InPS in No. 12 by rev-vdW-DF2 -> cell volume per atom 24.9 Å^3/atom
Au5CoNi2 in I4/mmm by PBEsol -> formation energy per atom 0.17 eV/atom
ZrNbSi$_2$Bi$_2$ in No. 99, ε = +2.4% along [001], all other strain components zero by SCAN (remark: doubtful) -> mean density of states in a window of roughly ±0.2 eV centred on E$_F$ 0.309 states/eV per atom
YLuCl$_2$Br$_4$ in No. 5, +0.75% (001) biaxial strain by HSE06+D3 -> largest Y–ligand distance in the first coordination shell 2.800 Å, strain component in the direction normal to (001) -0.251 %
MgVF$_6$ in No. 12 by HISS -> largest on-site spin moment 0.833 Bohr magnetons
Hf$_2$NbMo$_3$ in No. 166, -2% (0001) biaxial strain by PET-MAD-S 1.6 (machine-learned potential) -> cell volume per atom 17.9 Å^3/atom
LiO$_2$Br in No. 138, -2.4% (001) biaxial strain by MACE-MPA-0+D3(BJ) (machine-learned potential) -> cell volume per atom 13.5 Å^3/atom
KAuSe$_2$ in No. 127 by SevenNet-0 (machine-learned potential) -> formation energy per atom -0.62 eV/atom